DFT results

Formula & Space group & Case & Method & Remark & Result \\
\hline
YCrMoN4 & P2/m, #10 & - & DFT-r2SCAN & - & mean atomic volume 12.6 Å³ per atom \\
LuMn4Si2 & P42/mnm, #136 & (310) facet & DFT-r2SCAN & - & γ_surf 1.81 J/m^2 \\
Cu6Ni3W4S20 & C2, #5 & - & r2SCAN+rVV10 & the magnetic order is undecided & magnetic moment 0.06 μ_B/atom \\
Fr5InTe4 & P-42m & - & r2SCAN+rVV10 & - & incompressibility 8 GPa \\